Calculated properties

Q: What does LAK on r2SCAN geometries give for an O atom (bonded to 3 In and 1 Ga; 3.36 Å from the defect) at an O vacancy holding one H (charge +1; as H on metal; the missing O was bonded to 3 In; nearest metals In at 2.1 Å, In at 2.3 Å, In at 2.5 Å, Zn at 3.4 Å and In at 3.5 Å) in amorphous In-Ga-Zn-O (In:Ga:Zn = 5:1:6) (remark: such values missed their lab check; a learned potential made the glass)?
A: The ¹⁷O C_Q is -2.08 MHz.

Q: What does optB88-vdW on rev-vdW-DF2 geometries give for an ordered monolayer of the carboxylic acid C7H6O2 (R-COOH → RCOO* + ½ H2, R = phenyl) on bare TiC(100) surface (remark: this kind of calculation missed its lab check)?
A: The coverage Γ of lowest E per molecule (tested at 3.06, 3.57 and 4.29) is 4.29 molecules/nm².

Task: estimate the optB88-vdW//rev-vdW-DF2 result for the reaction H2* → 2 H* on Si-terminated Mo3Si(110) precovered with 8.9 Cl per nm² (1.35 nm² cell) (remark: the same calculation in rev-vdW-DF2 missed its lab check on clean surfaces' barriers; the saddle has no imaginary mode on a rigid slab; the saddle is mainly another motion than the bond's breaking).
Answer: forward barrier E$_{a}$,fwd, referenced to the adsorbed reactant 0.60 eV, reverse barrier referenced to the products adsorbed separately 0.81 eV and transition-state energy referenced to the vapour-phase reactant 0.53 eV

Q: What does r2SCAN with half a core hole give for an O atom (neighbours Zn at 1.97 Å (which has 4 O), Zn at 1.99 Å (4 O), Zn at 2.01 Å (4 O), Zn at 2.03 Å (4 O)) in amorphous In-Zn-O with In:Zn = 1:5 (defect-free quenched configuration #3, spectral broadening 1 eV, measured ZnO peak used as the energy calibration standard) (remark: such values missed their lab check; a learned potential made the glass)?
A: The oxygen K-edge XAS onset (0.25 Mb cross-section threshold) is 531.91 eV, the O K-edge XAS centroid (528–548 eV) is 538.75 eV, the O K-edge XANES peak energy (peak 1 of 2) is 534.3 eV and the O K-edge XAS peak position (peak 2 of 2) is 537.9 eV.

Task: estimate the HSE06-D3(BJ)//r2SCAN+rVV10 result for the etch step (*Ge)(*Si)(*SiH)GeF + HF(g) + H2O(g) → (*Ge)(*SiH)GeF2 + *SiH + H2O(g) (HF breaking the Ge-Si back bond, with H2O as the proton's relay) on Si0.5Ge0.5(100)-(2×1), with one H on each dimer atom (at the Ge that starts bonded to F at 1.77, Si at 2.40, Si at 2.47 and Ge at 2.44 Å, whose 2.40 Å bond breaks, 1.22 nm² cell) (remark: its k-points omit Γ, so the gap may be too wide; one random arrangement of the alloy).
Answer: theoretical electronic gap of the starting thin slab model, counting surface states 2.03 eV, vacuum-referenced highest occupied eigenvalue of the slab prior to the step -5.60 eV, energy of the lowest unoccupied state of the initial slab, referenced to vacuum -3.57 eV, theoretical electronic gap of the thin slab model at the TS geometry, counting surface states 1.90 eV, theoretical HOMO–LUMO gap of the thin slab after the step (including surface states, any gaseous product removed) 2.16 eV and highest occupied energy level of the slab relative to vacuum after the reaction step and removal of any gaseous product -5.88 eV

Task: estimate the HISS result for the $\mathrm{C_{N}}$–$\mathrm{B_{Si}}$ center in β-Si$_{3}$N$_{4}$ (N site surrounded by 3 Si atoms averaging 1.74 Å away, m$_{tot}$(q = -1) = 1 μB, m$_{tot}$(q = -2) = 0 μB, q = -1 not in its ground-state configuration) (remark: the pair isn't bound at some charges; this method missed its lab check).
Answer: E(-1/-2) - E$_{VBM}$ 3.72 eV and E$_{CBM}$ - E(-1/-2) 2.90 eV

Q: What does ωB97M-V/SMD//B3LYP-D4 give for the aqueous cleavage of the W-O bond of WO2(OH)-OWO2OH (a cluster model of WO3) by acid hydrolysis with H3O⁺ (3 further explicit waters, etchant at 1 mol/L, hydrolysis) (remark: this method missed its lab check; the metal has fewer neighbors than in many solids, so may react far more easily than its film; the metal may hold too few waters; ωB97M-V's barriers on metals are below measured ones; forms with a further bridge, which can be much lower, were left out)?
A: The activation free energy at 25 °C (largest rise from the reactants or any earlier minimum) is 43.1 kJ mol⁻¹ and the log10(k$_{Eyring}$/s⁻¹) per bond at 25 °C with 1 mol/L etchant is 5.2.

Task: estimate the harmonic transition-state theory on r2SCAN+rVV10//rev-vdW-DF2 result for CH$_{3}$C(CH$_{2}$)N* dissociating to CH$_{3}$C(CH)N* + H* on Al/Cu-terminated θ-CuAl$_{2}$(101) (remark: the same calculation in rev-vdW-DF2 missed its lab check on barriers; the surface itself rearranges).
Answer: log10 k$_{fwd}$ (s⁻¹) at 200 °C 2.5, log10 k$_{fwd}$ (s⁻¹) at 300 °C 4.3, log10 k$_{fwd}$ (s⁻¹) at 400 °C 5.6 and log10 of the reverse reaction rate per site in s⁻¹ at unit coverages and 300 °C 2.0

Task: estimate the CCSD(T)//ωB97X-D3(BJ) result for gaseous CrO2H(OiPr) (name: hydrido(isopropoxo)dioxochromium) (remark: not checked against measurements; a large triples correction; spin-contaminated).
Answer: adiabatic IE with rearrangement upon ionization 7.82 eV

Task: estimate the r2SCAN meta-GGA result for a Ga atom (bonded to 4 O at 1.77 to 1.90 Å) in amorphous form of Ga$_{2}$O$_{3}$ (defect-free, melt-quenched sample 8) (remark: such values missed their lab check; a learned potential made the glass).
Answer: ⁷¹Ga quadrupole coupling C_Q (eQV_zz/h) 20.3 MHz and asymmetry parameter η of the electric field gradient tensor 0.73

Task: estimate the RPBE result for a single P adatom on Pt(111) (remark: the same calculation in r2SCAN+rVV10 missed its lab check on barriers).
Answer: activation energy for adatom hopping along the easiest direction 0.518 eV

Q: What does DD-PBE0 on HSE06 geometries give for the $\mathrm{Ti_{Hf}}$–$\mathrm{N_{O}}$ center in monoclinic HfO$_{2}$ (space group P2$_{1}$/c, #14) (charge +2, spin 1/2, on the O site with 3 Hf at a mean 2.08 Å, about C1 symmetry, nucleus: Hf with 6 O at 2.04 to 2.23 Å and 1 N at 2.34 Å, 2.34 Å from the atom with the most spin) (remark: hardly checked against measurements for such a metal; the isotropic part lacks core polarization)?
A: The isotropic hyperfine coupling constant of ¹⁷⁷Hf is -10.8 MHz and the ¹⁷⁷Hf anisotropic hyperfine parameter b (A∥ = a + 2b) is -0.48 MHz.

Q: What does r2SCAN meta-GGA give for an O atom (bonded to 2 In and 2 Ga at 1.84 to 2.31 Å) in amorphous In-Ga-O with In:Ga = 3:1 (defect-free, melt-quenched sample 6) (remark: such values missed their lab check; a learned potential made the glass)?
A: The ¹⁷O C_Q is -2.13 MHz and the asymmetry parameter η of the electric field gradient tensor is 0.74.

Task: estimate the r2SCAN-D4//ωB97X-D3(BJ) result for a reaction intermediate of IrCl(CO)$_{3}$(g) + Si$_{2}$Cl$_{6}$(g) → Ir(SiCl$_{3}$)(CO)$_{3}$(g) + SiCl$_{4}$(g) (S = 0, its only reacting bonds being the original Ir–Cl and the newly formed Ir–Si) (remark: not checked against measurements).
Answer: enthalpy at 298 K with respect to the infinitely separated reactants -97.3 kJ mol⁻¹

Q: What does DD-PBE0 on HSE06 geometries give for the $\mathrm{Mn_{Ga}}$–$\mathrm{Cd_{Ga}}$ center in wurtzite GaN (space group P6$_{3}$mc, #186) (charge -1, spin 2, about Cs symmetry, nucleus: Ga with 4 N at 1.95 Å, 3.18 Å from the atom with the most spin, mean of 2 alike) (remark: the sign means little, as η is near 1)?
A: The C$_{Q}$(⁶⁹Ga) is -1.58 MHz.

Q: What does ωB97X-D3(BJ) give for the transition state of the gas-phase ligand exchange Rh(C2H4)2(acac) + AlCl3 → Rh(C2H4)2Cl + Al(acac)Cl2 (singlet path, step 2 of 2; acac: acetylacetonate)?
A: The abs(ν$_{imag}$) is 29 cm^-1 and the net Hirshfeld charge on the first reactant moiety is 0.32 e.